Computed values

Compound	Space group	Functional	Remark	Result
SnNbMoO6	P42nm, no. 102	r2SCAN+U	-	largest spin moment within a sphere 1.74 μB; mean spin splitting in the top 1 eV of filled states 0.060 eV; mean spin splitting in the bottom 1 eV of empty states 0.035 eV; best other order less best altermagnet 0.3 meV per magnetic atom
Ca12Pd6Bi	Im-3, no. 204	r2SCAN meta-GGA	-	formation energy -0.56 eV/atom
erbium trihydride	Fm-3m, no. 225	r2SCAN meta-GGA	-	reflectance (450 nm) 39 %; reflectance (550 nm) 40 %; reflectance (633 nm) 42 %; reflectance (650 nm) 42 %
Li3Mg2WO6	C2/m, no. 12	r2SCAN+U	-	hole mass (along b) 7.3 m_e; hole mass (at 14° from the normal to the bc plane) 28 m_e
Pd7SnP2Te2	I4/mmm, no. 139	r2SCAN meta-GGA	-	resistivity times mean free path along worst axis 261 ×10⁻¹⁶ Ω m²
Pr4N2Se3	C2/c	r2SCAN meta-GGA	4f levels left out	energy above hull 0.0 meV/atom; density 6.16 g/cm³
CaGa2Si2	P-3m1, no. 164	r2SCAN meta-GGA	-	reflectance (450 nm) 56 %; reflectance (550 nm) 47 %; reflectance (633 nm) 49 %; reflectance (650 nm) 49 %
NaEuCr2O8	I-4m2, no. 119	r2SCAN meta-GGA	-	distance to the next valence band of its spin 0.01 eV